Simulation summary

formula & space group & method & transverse speed of sound in a polycrystal [km/s] & elastic Debye temperature [K] \\
\hline
orthorhombic Hf2ZrN & Cmmm, #65 & DFT-PBEsol & 2.535 & 326.1 \\
monoclinic Ba3WO6 & C2/m, #12 & DFT-PBEsol & 1.850 & 244.3 \\
Ba2SrMgSi2 & Pmc21 & DFT (r2SCAN) & 2.255 & 234.9 \\
monoclinic CePd2Al7In & Cm, #8 & PET-OMat-S (machine-learned potential) & 2.772 & 347.8 \\
monoclinic Fe3WB4 & Pc, #7 & MACE-MPA-0 (machine-learned potential) & 3.625 & 585.8 \\
rhombohedral TiCu3Ni2 & R3m, #160 & SevenNet-l3i5 (machine-learned potential) & 2.773 & 401.5 \\
In2GaAlP2As2 & C2 & DFT (r2SCAN) & 2.942 & 337.2 \\
monoclinic MgBeSi2As2P2 & C2, #5 & DFT (r2SCAN) & 3.897 & 475.7 \\
rhombohedral Rh4Ni & R-3m, #166 & DFT-PBEsol & 3.601 & 507.3 \\
orthorhombic Ba2SrSnTe4 & Amm2, #38 & PET-OMAD-S (machine-learned potential) & 1.727 & 169.7 \\
KRbCdCl2Br2 & Cmcm & PET-OMAD-S+D3(BJ) (machine-learned potential) & 1.424 & 153.1 \\
monoclinic Ni2Cu3Ag3Al2 & Pm, #6 & MACE-MPA-0 (machine-learned potential) & 2.174 & 299.7 \\
triclinic La2Co2B3C & P1, #1 & MACE-MPA-0 (machine-learned potential) & 2.954 & 405.6 \\
triclinic Mg3ZnCd6S2Te8 & P1, #1 & PET-MAD-S 1.6 (machine-learned potential) & 1.725 & 182.3 \\
trigonal Tl7InTe4 & P3m1, #156 & PET-OMAD-S (machine-learned potential) & 1.112 & 115.2 \\
monoclinic Ag5Pd3 & C2/m, #12 & PET-MAD-S 1.6 (machine-learned potential) & 1.852 & 243.9 \\